α-cristobalite SiO2(101) with 4.9 single silanols per nm², reaction Si-O-H* + ZrCl4 → Si-O-ZrCl3* + HCl (next cycle's ligand exchange; following O-H* + SiCl4 → O-SiCl3* + HCl and then O-SiCl3* + H2O → O-SiCl2(OH)* + HCl and then O-SiCl2(OH)* + H2O → O-SiCl(OH)2* + HCl and then O-SiCl(OH)2* + H2O → O-Si(OH)3* + HCl; the grafted Si is bonded to one O of the surface), 1.63 nm² cell; transition-state theory on r2SCAN+rVV10 (remark: this method missed its lab check on barriers); log_10 k(100 °C) for barrier crossing by the adsorbed reactant (k in s⁻¹): 2.9; log_10 k(200 °C) for barrier crossing by the adsorbed reactant (k in s⁻¹): 5.0; log_10 k(300 °C) for barrier crossing by the adsorbed reactant (k in s⁻¹): 6.4; log_10 k(400 °C) for barrier crossing by the adsorbed reactant (k in s⁻¹): 7.4
gas-phase reaction of HfCl4 with (CH3)2NNH2 to form Hf(CH3N(CH3)NH)Cl3 by proton transfer and HCl elimination; transition-state theory with Eckart tunneling on ωB97M-V//ωB97X-D3(BJ) (remark: this method missed its lab check on rates); log10 of the high-pressure-limit rate constant (cm³ molecule⁻¹ s⁻¹) at 100 °C: -16.5; log10 of the high-pressure-limit rate constant (cm³ molecule⁻¹ s⁻¹) at 200 °C: -16.1; log10 of the high-pressure-limit rate constant (cm³ molecule⁻¹ s⁻¹) at 300 °C: -15.9; log10 of the high-pressure-limit rate constant (cm³ molecule⁻¹ s⁻¹) at 400 °C: -15.6